DFT results

We ran PBEsol on a neutral Se-on-Fe antisite defect (Se(Fe)) in marcasite-type iron diselenide (24-atom cell) (remark: doubtful: the moment doesn't fit the electron count, so bands are partly filled on this k-mesh) and found that its net magnetic moment of the simulation cell (spin only) is 1.852 μ_B and its maximum local spin moment is 0.367 μ_B.
When a neutral vacant N site (Va(N)) (site 1 of 6) in Al2InN3 [P3m1] (36-atom cell) is calculated with r2SCAN (remark: doubtful), the net magnetic moment of the simulation cell (spin only) is 0.125 μ_B and the maximum local spin moment is 0.020 μ_B.
We ran vdW-DF-C09 on a neutral O interstitial defect (O(i)) in L12 MnZn3 (32-atom cell) (remark: not the ground state; doubtful) and found that its net magnetic moment of the simulation cell (spin only) is 21.26 μ_B.
We ran PBEsol+D3(BJ) on B substituting for Si in SiGe3O8 [C2] (1 in 4) and found that its net magnetic moment of the simulation cell (spin only) is 1 μ_B and its maximum local spin moment is 0.181 μ_B.
We ran rSCAN on a neutral P-on-Zn antisite in LiZnP [F-43m] (24-atom cell) (remark: doubtful) and found that its net magnetic moment of the simulation cell (spin only) is 0.333 μ_B and its maximum local spin moment is 0.044 μ_B.
We ran LDA on a neutral vacant Mo site (Va(Mo)) in ordered W0.5Mo0.5O3 [P4mm] (32-atom cell) (remark: doubtful: the moment doesn't fit the electron count, so bands are partly filled on this k-mesh) and found that its net magnetic moment of the simulation cell (spin only) is 0.815 μ_B and its maximum local spin moment is 0.147 μ_B.
We ran HSE06 on a neutral Bi vacancy (site 1 of 2) in a sheet of Bi2InSbTe6 (20-atom cell) (remark: doubtful) and found that its net magnetic moment of the simulation cell (spin only) is 0.000 μ_B and its maximum local spin moment is 0.000 μ_B.
We ran r2SCAN on P at the O position (P(O)) (site 1 of 2) in ordered Hf0.5Zr0.5SiO4 [I-4] (1 in 16) and found that its net magnetic moment of the simulation cell (spin only) is 1 μ_B and its maximum local spin moment is 0.292 μ_B.
We ran LDA on a neutral N vacancy (site 3 of 8) in GeSi2N4 [Pm] (28-atom cell) (remark: doubtful) and found that its net magnetic moment of the simulation cell (spin only) is 0.372 μ_B and its maximum local spin moment is 0.052 μ_B.
We ran HSE06 on N at the S position (N(S)) (site 1 of 5) in ordered HfSnSe1.5S2.5 [P1] (1 in 10) (remark: doubtful) and found that its net magnetic moment of the simulation cell (spin only) is 0.500 μ_B and its maximum local spin moment is 0.068 μ_B.
When a neutral vacant Zn site (Va(Zn)) (site 3 of 3) in ordered Mg0.25Zn0.75O [Cm] (under -2.4% of biaxial strain in the (11-20) plane, 32-atom cell) is calculated with r2SCAN (remark: doubtful: the moment doesn't fit the electron count, so bands are partly filled on this k-mesh), the net magnetic moment of the simulation cell (spin only) is 1.835 μ_B and the maximum local spin moment is 0.379 μ_B.
We ran r2SCAN on Sn at the As position (Sn(As)) in arsenopyrite iron arsenide sulfide (1 in 12) (remark: doubtful) and found that its net magnetic moment of the simulation cell (spin only) is 1 μ_B.
When Cu substituting for Zn (site 1 of 2) in MgZnO2 [P3m1] (12.5% Cu) is calculated with PBEsol, the net magnetic moment of the simulation cell (spin only) is 0.998 μ_B and the maximum local spin moment is 0.567 μ_B.
We ran r2SCAN on Br at the O position (Br(O)) in titanium(IV) oxide [P6222] (5.56% Br) and found that its net magnetic moment of the simulation cell (spin only) is 1 μ_B and its maximum local spin moment is 0.331 μ_B.
We ran r2SCAN on a neutral vacant Se site (Va(Se)) in disodium selenate [Fddd] (28-atom cell) and found that its net magnetic moment of the simulation cell (spin only) is 6 μ_B.
When neutral interstitial Cd (Cd(i)) in Cd3SSeTe [P3m1] (24-atom cell) is calculated with PBE+D3(BJ) (remark: doubtful), the net magnetic moment of the simulation cell (spin only) is 0.182 μ_B and the maximum local spin moment is 0.071 μ_B.